First-principles data

| Crystal | Symmetry | Functional | Remark | Formation energy [eV/atom] | measured |
|---|---|---|---|---|---|
| monoclinic Cu3AgP4Se4 | Pm | GGA-PBEsol | - | -0.10 | - |
| trigonal InAl3P2Sb2 | P3m1 | r²SCAN | - | -0.35 | - |
| cubic ZrIrCuAl | F-43m | WC | doubtful: it includes the strain energy of another functional's geometry | -0.64 | - |
| hexagonal FeAl6Ge2 | P-62m | PET-OMat-S (machine-learned potential) | - | -0.10 | - |
| monoclinic NbPt2Se2STe3 | Cm | rev-vdW-DF2 | - | -0.40 | - |
| trigonal BaMoWO6 | P312 | r²SCAN | - | -2.50 | - |
| ramsdellite TiO2 | Pnma | GGA-PBEsol | - | -3.11 | TiO2 (rutile, P42/mnm): formation enthalpy -220.1 kcal/mol |
| rhombohedral La2SeF2Cl2 | R-3m | r2SCAN+D3(BJ) | - | -3.38 | - |